First-principles data

At the DFT (LDA) level, LiInSe2 in P3m1 (remark: without LO-TO splitting) shows a maximum zone-center phonon frequency (no LO-TO splitting) of 417 cm^-1.
At the DFT-r2SCAN level, delafossite AgAlO₂ in R3̄m shows an average electron effective mass of 0.33 m0.